{"formula": "La-doped wurtzite AlN with La on 25% of cation sites, confined to alternate (0001) planes", "case": "stress-free, Al36La12N48 cell", "xc": "r2SCAN+rVV10", "ε_⊥(0) relative to c at fixed strain": 13.55, "static relative permittivity ε_r along c at constant strain": 12.66}
{"formula": "wurtzite Al0.67Sc0.33N with Ga on 8.33% of the cation sites", "case": "(0001) film at -3% biaxial strain, one quasi-random Al28Sc16Ga4N48 cell", "xc": "r2SCAN+rVV10", "remark": "not checked against measurements", "ε_⊥(0) relative to c at fixed strain": 9.34, "static relative permittivity ε_r along c at constant strain": 11.25}
{"formula": "Mg and Si co-doped wurtzite Al₀.₆₇Sc₀.₃₃N (8.33% and 8.33% of cation sites, respectively)", "case": "stress-free, one quasi-random Al24Sc16Si4Mg4N48 cell", "xc": "DFT-PBEsol", "ε_⊥(0) relative to c at fixed strain": 10.18, "static relative permittivity ε_r along c at constant strain": 14.51}
{"formula": "Ca and Ti co-doped wurtzite AlN (16.7% and 16.7% of cation sites, respectively)", "case": "(0001) film at -1% biaxial strain, one quasi-random Al32Ca8Ti8N48 cell", "xc": "DFT (r2SCAN)", "remark": "not checked against measurements", "ε_⊥(0) relative to c at fixed strain": 10.05, "static relative permittivity ε_r along c at constant strain": 12.69}
{"formula": "wurtzite GaN with Lu on 16.7% of the cation sites", "case": "(0001) film at +2% biaxial strain, one quasi-random Ga40Lu8N48 cell", "xc": "DFT (LDA)", "remark": "not checked against measurements", "ε_⊥(0) relative to c at fixed strain": 10.82, "static relative permittivity ε_r along c at constant strain": 12.75}
{"formula": "wurtzite Al₀.₇₅Sc₀.₂₅N containing 8.33 at.% lanthanum relative to total cations", "case": "stress-free, one quasi-random Al32Sc12La4N48 cell", "xc": "r2SCAN+rVV10", "ε_⊥(0) relative to c at fixed strain": 10.83, "static relative permittivity ε_r along c at constant strain": 14.72}
{"formula": "wurtzite AlN with Mg on 4.17% of the cation sites and Hf on 4.17% of the cation sites", "case": "stress-free, one quasi-random Al44Mg2Hf2N48 cell", "xc": "r2SCAN+rVV10", "ε_⊥(0) relative to c at fixed strain": 8.00, "static relative permittivity ε_r along c at constant strain": 9.76}
{"formula": "Zn and Ge co-doped wurtzite AlN (12.5% and 12.5% of cation sites, respectively)", "case": "stress-free, one quasi-random Al36Zn6Ge6N48 cell", "xc": "hybrid DFT (HSE06)", "ε_⊥(0) relative to c at fixed strain": 8.40, "static relative permittivity ε_r along c at constant strain": 9.68}
{"formula": "Ti-doped wurtzite Al₀.₆₇Sc₀.₃₃N with Ti on 18.8% of cation sites and charge-compensating vacancies on 6.25% of cation sites", "case": "stress-free, one quasi-random Al20Sc16Ti9N48 cell", "xc": "DFT (r2SCAN)", "ε_⊥(0) relative to c at fixed strain": 12.08, "static relative permittivity ε_r along c at constant strain": 34.76}
{"formula": "wurtzite GaN containing 50 at.% scandium relative to total cations", "case": "(0001) film at -1% biaxial strain, one quasi-random Ga24Sc24N48 cell", "xc": "r2SCAN+rVV10", "remark": "not checked against measurements", "ε_⊥(0) relative to c at fixed strain": 10.92, "static relative permittivity ε_r along c at constant strain": 14.41}
{"formula": "wurtzite GaN containing 16.7 at.% scandium relative to total cations", "case": "(0001) film at 0% biaxial strain, one quasi-random Ga40Sc8N48 cell", "xc": "DFT (r2SCAN)", "remark": "not checked against measurements", "ε_⊥(0) relative to c at fixed strain": 10.19, "static relative permittivity ε_r along c at constant strain": 11.78}
{"formula": "wurtzite AlN containing 25 at.% scandium relative to total cations", "case": "(0001) film at +2% biaxial strain, one quasi-random Al36Sc12N48 cell", "xc": "DFT (r2SCAN)", "remark": "not checked against measurements", "ε_⊥(0) relative to c at fixed strain": 9.40, "static relative permittivity ε_r along c at constant strain": 13.36}
{"formula": "Mg and Si co-doped wurtzite AlN (8.33% and 8.33% of cation sites, respectively)", "case": "(0001) film at -3% biaxial strain, one quasi-random Al40Mg4Si4N48 cell", "xc": "DFT (LDA)", "remark": "not checked against measurements", "ε_⊥(0) relative to c at fixed strain": 7.85, "static relative permittivity ε_r along c at constant strain": 9.20}
{"formula": "Zn and Hf co-doped wurtzite AlN (25% and 25% of cation sites, respectively)", "case": "stress-free, one quasi-random Al24Zn12Hf12N48 cell", "xc": "hybrid DFT (HSE06)", "ε_⊥(0) relative to c at fixed strain": 10.16, "static relative permittivity ε_r along c at constant strain": 16.70}
{"formula": "wurtzite AlN with Ca on 16.7% of the cation sites and Hf on 16.7% of the cation sites", "case": "(0001) film at -2% biaxial strain, one quasi-random Al32Ca8Hf8N48 cell", "xc": "r2SCAN+rVV10", "remark": "not checked against measurements", "ε_⊥(0) relative to c at fixed strain": 9.54, "static relative permittivity ε_r along c at constant strain": 11.64}
{"formula": "Mg and Ti co-doped wurtzite AlN (16.7% and 16.7% of cation sites, respectively)", "case": "(0001) film at -3% biaxial strain, one quasi-random Al32Mg8Ti8N48 cell", "xc": "DFT (r2SCAN)", "remark": "not checked against measurements", "ε_⊥(0) relative to c at fixed strain": 9.01, "static relative permittivity ε_r along c at constant strain": 10.62}
{"formula": "wurtzite AlN containing 16.7 at.% gadolinium relative to total cations", "case": "(0001) film at +2% biaxial strain, one quasi-random Al40Gd8N48 cell", "xc": "r2SCAN+rVV10", "remark": "not checked against measurements", "ε_⊥(0) relative to c at fixed strain": 9.74, "static relative permittivity ε_r along c at constant strain": 11.95}
{"formula": "wurtzite GaN co-doped with Be on 8.33% of cation sites and O on 8.33% of anion sites", "case": "stress-free, one quasi-random Ga44Be4N44O4 cell", "xc": "r2SCAN+rVV10", "remark": "not checked against measurements", "ε_⊥(0) relative to c at fixed strain": 10.20, "static relative permittivity ε_r along c at constant strain": 11.13}
{"formula": "Zr-doped wurtzite Al₀.₇₅Sc₀.₂₅N with Zr on 6.25% of cation sites and charge-compensating vacancies on 2.08% of cation sites", "case": "(0001) film at +2% biaxial strain, one quasi-random Al32Sc12Zr3N48 cell", "xc": "DFT-PBEsol", "remark": "not checked against measurements", "ε_⊥(0) relative to c at fixed strain": 10.52, "static relative permittivity ε_r along c at constant strain": 19.60}
{"formula": "wurtzite AlN containing 8.33 at.% neodymium relative to total cations", "case": "stress-free, one quasi-random Al44Nd4N48 cell", "xc": "DFT (r2SCAN)", "ε_⊥(0) relative to c at fixed strain": 8.94, "static relative permittivity ε_r along c at constant strain": 10.67}
{"formula": "wurtzite AlN containing 16.7 at.% lutetium relative to total cations", "case": "(0001) film at +3% biaxial strain, one quasi-random Al40Lu8N48 cell", "xc": "DFT-PBEsol", "remark": "not checked against measurements", "ε_⊥(0) relative to c at fixed strain": 9.67, "static relative permittivity ε_r along c at constant strain": 12.93}
{"formula": "wurtzite AlN with Y on 33.3% of the cation sites", "case": "stress-free, one quasi-random Al32Y16N48 cell", "xc": "DFT (r2SCAN)", "ε_⊥(0) relative to c at fixed strain": 10.40, "static relative permittivity ε_r along c at constant strain": 13.89}
{"formula": "wurtzite ZnO containing 16.7 at.% magnesium relative to total cations", "case": "stress-free, one quasi-random Zn40Mg8O48 cell", "xc": "r2SCAN+rVV10", "remark": "not checked against measurements", "ε_⊥(0) relative to c at fixed strain": 7.92, "static relative permittivity ε_r along c at constant strain": 8.80}
{"formula": "wurtzite AlN with Mg on 4.17% of the cation sites and V on 2.08% of the cation sites", "case": "stress-free, one quasi-random Al45Mg2VN48 cell", "xc": "DFT (r2SCAN)", "ε_⊥(0) relative to c at fixed strain": 8.19, "static relative permittivity ε_r along c at constant strain": 9.82}
{"formula": "wurtzite BeO containing 33.3 at.% zinc relative to total cations", "case": "stress-free, one quasi-random Be32Zn16O48 cell", "xc": "DFT (LDA)", "remark": "not checked against measurements", "ε_⊥(0) relative to c at fixed strain": 7.92, "static relative permittivity ε_r along c at constant strain": 8.68, "in-plane optical dielectric constant (perpendicular to c)": 3.54, "ε_zz^∞ (z ∥ c)": 3.63}
{"formula": "wurtzite ZnO with Li on 16.7% of the cation sites and B on 16.7% of the cation sites", "case": "stress-free, one quasi-random Zn32Li8B8O48 cell", "xc": "hybrid DFT (HSE06)", "remark": "not checked against measurements", "ε_⊥(0) relative to c at fixed strain": 8.84, "static relative permittivity ε_r along c at constant strain": 9.69}
{"formula": "Be and Ge co-doped wurtzite GaN (8.33% and 8.33% of cation sites, respectively)", "case": "stress-free, one quasi-random Ga40Be4Ge4N48 cell", "xc": "DFT (r2SCAN)", "remark": "not checked against measurements", "ε_⊥(0) relative to c at fixed strain": 9.81, "static relative permittivity ε_r along c at constant strain": 11.02}
{"formula": "wurtzite Ga₀.₇₅Sc₀.₂₅N containing 16.7 at.% aluminum relative to total cations", "case": "stress-free, one quasi-random Ga28Sc12Al8N48 cell", "xc": "DFT (LDA)", "remark": "not checked against measurements", "ε_⊥(0) relative to c at fixed strain": 10.38, "static relative permittivity ε_r along c at constant strain": 12.77}
{"formula": "wurtzite Al₀.₆₇Sc₀.₃₃N containing 4.17 at.% lanthanum relative to total cations", "case": "stress-free, one quasi-random Al30Sc16La2N48 cell", "xc": "r2SCAN+rVV10", "ε_⊥(0) relative to c at fixed strain": 10.34, "static relative permittivity ε_r along c at constant strain": 14.35}
{"formula": "Mg and Sn co-doped wurtzite AlN (25% and 25% of cation sites, respectively)", "case": "stress-free, one quasi-random Al24Mg12Sn12N48 cell", "xc": "DFT-PBEsol", "ε_⊥(0) relative to c at fixed strain": 9.91, "static relative permittivity ε_r along c at constant strain": 11.72}
{"formula": "wurtzite AlN with Mg on 8.33% of the cation sites and Ti on 8.33% of the cation sites", "case": "(0001) film at +3% biaxial strain, one quasi-random Al40Mg4Ti4N48 cell", "xc": "DFT (r2SCAN)", "remark": "not checked against measurements", "ε_⊥(0) relative to c at fixed strain": 9.20, "static relative permittivity ε_r along c at constant strain": 12.16}
{"formula": "wurtzite AlN with Zn on 4.17% of the cation sites and V on 2.08% of the cation sites", "case": "stress-free, one quasi-random Al45Zn2VN48 cell", "xc": "hybrid DFT (HSE06)", "ε_⊥(0) relative to c at fixed strain": 8.22, "static relative permittivity ε_r along c at constant strain": 9.88}